Computed values

1. bare Ir(111) slab, F atom (bonded to Ir of the surface) of the adsorbed product of the step WF6 → WF5* + F*, surface coverage 0.98 nm⁻²: PBEsol ΔSCF on r2SCAN+rVV10 geometries (remark: not checked against measurements; the product may have lower forms) BE(F 1s) + Φ(adsorbate-free surface) − BE(F 1s, F bonded to W in WF6 gas) -5.75 eV
2. H/Si(100)-(2×1) (1 ML, one H per dimer atom), F atom (bonded to Ta; F-Ta 1.87 Å; one of 4 alike) of intact adsorbed TaF5, surface coverage 0.85 nm⁻²: HSE06 ΔSCF on r2SCAN+rVV10 geometries (remark: not checked against measurements; less sure, as electrons probably drifted into a level that the hole pulls down) F 1s BE shift from the 5-atom average of F bonded to Ta in gas-phase TaF5 -2.52 eV
3. clean (110) surface of GaAs, F atom (in F5W; bonded to W; F-W 1.87 Å) of the adsorbed product of the step WF6 → WF5* + F*, surface coverage 0.74 nm⁻²: r2SCAN ΔSCF on r2SCAN+rVV10 geometries (remark: not checked against measurements; the product may have lower forms; less sure, as electrons probably drifted into a level that the hole pulls down) F 1s core-electron binding energy shift (ΔCEBE) relative to F bound to W in an isolated WF6 molecule -3.97 eV, F 1s BE shift due to final-state effects, referenced to F bound to W in WF6 vapor -2.74 eV
4. Cl/Si0.5Ge0.5(100)-(2×1) with two Cl per dimer, one on each atom, F atom (in FN; bonded to N) of reacted NF3 (split into FN (on Ge and Si), F (on Si) and F (on Ge)), surface coverage 0.82 nm⁻²: r2SCAN ΔSCF on r2SCAN+rVV10 geometries (remark: not checked against measurements; one random arrangement of the alloy; other products may be lower; less sure, as electrons probably drifted into a level that the hole pulls down) F 1s core-electron binding energy shift (ΔCEBE) relative to F bound to N in an isolated NF3 molecule -3.84 eV, F 1s BE shift due to final-state effects, referenced to F bound to N in NF3 vapor -3.43 eV
5. hexagonal GaN, F_N-In_Ga, charge 0, atom: F with 3 Ga at 1.93 to 2.27 Å and 1 N at 2.50 Å, part of the defect: HSE06 ΔSCF on r2SCAN geometries (remark: such values missed their lab check, which had only other elements) F 1s core-level binding energy shift relative to substitutional F on the N site in charge state +2 -2.04 eV
6. bare (0001) surface of α-Al2O3, F atom (bonded to C, and to Al of the surface; one of 2 alike) of intact adsorbed hexafluoroacetylacetone (enol), surface coverage 0.73 nm⁻²: HSE06 ΔSCF on r2SCAN+rVV10 geometries (remark: not checked against measurements; at best metastable, as a reacted form is lower; a bond of the surface opens) core-level F 1s binding-energy shift (relative to F bonded to C in gaseous Hhfac, a weighted mean over 4 such atoms) -0.77 eV
7. fluorinated monoclinic HfO2(001), with 7.6 bridging F per nm², F atom (bonded to 2 Hf of the surface) of reacted F2 (split into 2 × F (on Hf)), coverage 0.95 per nm²: HSE06 ΔSCF on r2SCAN+rVV10 geometries (remark: not checked against measurements; one of several forms of this termination; the surface is metastable, as it has a lower form; other products may be lower) F 1s core-level shift with respect to F bound to another F in gaseous F2 -5.61 eV
8. AlN(0001) with a 3:4 ratio of adsorbed F to top-layer Al, F atom (bonded to 2 Al of the surface) of reacted CF2 (split into C (on Al and N) and 2 × F (on Al)), surface coverage 1.00 nm⁻²: HSE06 ΔSCF on r2SCAN+rVV10 geometries (remark: not checked against measurements; the slab has an unscreened polarization field; other products may be lower) F 1s core-electron binding energy shift (ΔCEBE) relative to F bound to C in an isolated CF2 molecule -1.55 eV
9. clean (100) surface of TiN, F atom (bonded to C; one of 6 alike) of intact adsorbed hexafluoroacetylacetone (enol), surface coverage 0.86 nm⁻²: r2SCAN ΔSCF on r2SCAN+rVV10 geometries (remark: not checked against measurements; at best metastable, as a reacted form is lower) core-level F 1s binding-energy shift (relative to F bonded to C in gaseous Hhfac, a mean over 6 such atoms, after adding the adsorbate-free surface's work function) -3.64 eV, initial-state part of the F 1s shift (relative to F bonded to C in gaseous Hhfac, a mean over 6 such atoms, after adding the adsorbate-free surface's work function) -1.74 eV, final-state (screening) part of the F 1s shift (relative to F bonded to C in gaseous Hhfac, a mean over 6 such atoms, after adding the adsorbate-free surface's work function) -1.90 eV
10. 4H-SiC, F_C-Ge_Si, 4H polytype, charge +3, on the C site with 4 Si at 1.88 to 1.90 Å and the Si site with 4 C at 1.89 to 1.90 Å, atom: F with 3 Si at 1.86 to 2.29 Å and 1 Ge at 2.36 Å, part of the defect: PBEsol ΔSCF on r2SCAN geometries (remark: such values missed their lab check, which had only other elements) F 1s core-level binding energy shift relative to substitutional F on the C site in charge state +1 0.75 eV
11. bare Cu(100), F atom (bonded to 2 Cu of the surface) of adsorbed atomic F, coverage 0.99 per nm²: PBEsol ΔSCF on r2SCAN+rVV10 geometries (remark: not checked against measurements) BE(F 1s) + Φ(adsorbate-free surface) − BE(F 1s, F bonded to H in HF gas) -6.73 eV
12. β-Ga2O3 in C2/m, F_O-Mg_Ga, charge 0, on the O site with 3 Ga at 1.84 to 1.94 Å and the Ga site with 6 O at 1.94 to 2.07 Å, atom: F with 2 Ga at 1.91 to 2.17 Å and 1 Mg at 2.11 Å, part of the defect: r2SCAN ΔSCF (remark: such values missed their lab check, which had only other elements) F 1s core-level binding energy shift relative to substitutional F on the O site in charge state +1 -0.28 eV, initial-state contribution to the F 1s core-level shift relative to substitutional F on the O site in charge state +1 -0.49 eV, final-state contribution to the F 1s core-level shift relative to F on the O site in charge state +1 0.21 eV
13. bare Co(0001), F atom (bonded to 3 Co of the surface) of the adsorbed product of the step WF6 → WF5* + F*, coverage 1.19 per nm²: PBEsol ΔSCF on r2SCAN+rVV10 geometries (remark: not checked against measurements; the product may have lower forms) BE(F 1s) + Φ(adsorbate-free surface) − BE(F 1s, F bonded to W in WF6 gas) -4.38 eV
14. pristine (-111) facet of m-ZrO2, F atom (bonded to C; one of 5 alike) of intact adsorbed hexafluoroacetylacetone (enol), surface coverage 0.75 nm⁻²: r2SCAN ΔSCF on r2SCAN+rVV10 geometries (remark: not checked against measurements; at best metastable, as a reacted form is lower) F 1s binding energy shift with respect to F bonded to C in Hhfac vapor, average of 5 like atoms -1.38 eV, initial-state part of the F 1s shift (relative to F bonded to C in gaseous Hhfac, a mean over 5 such atoms) -0.29 eV, final-state (screening) part of the F 1s shift (relative to F bonded to C in gaseous Hhfac, a mean over 5 such atoms) -1.09 eV
15. amorphous InGaZnO4 surface with OH at an areal density of 6.9 nm⁻², F atom (in F4Mo; bonded to Mo) of the adsorbed product of the step O-H* + O-MoF5* → (O)2MoF4* + HF (earlier: MoF6 binds at O-H and loses F as HF), surface coverage 0.86 nm⁻²: r2SCAN ΔSCF on r2SCAN+rVV10 geometries (remark: not checked against measurements; one small patch, and a learned potential made the glass; the surface is metastable, as it has a lower form; the product may have lower forms) F 1s core-electron binding energy shift (ΔCEBE) relative to F bound to Mo in an isolated MoF6 molecule -2.67 eV, initial-state component of the F 1s binding energy shift with respect to F bound to Mo in gaseous MoF6 -1.42 eV, F 1s BE shift due to final-state effects, referenced to F bound to Mo in MoF6 vapor -1.25 eV
16. hydroxylated hexagonal La2O3(0001), with 10.0 OH per nm², F atom (bonded to 3 La of the surface) of reacted XeF2 (split into Xe (with no bond to the surface) and 2 × F (on La)), coverage 0.83 per nm²: PBEsol ΔSCF on r2SCAN+rVV10 geometries (remark: not checked against measurements; one of several forms of this termination; the surface is metastable, as it has a lower form; other products may be lower; a little less sure, as it converged slowly) F 1s core-electron binding energy shift (ΔCEBE) relative to F bound to Xe in an isolated XeF2 molecule -4.01 eV